{"formula": "C3In2N6", "sg": "C2", "xc": "r2SCAN meta-GGA", "density [g/cm³]": 3.76, "energy above competing phases [meV/atom]": 41, "cohesive energy [eV/atom]": 5.13}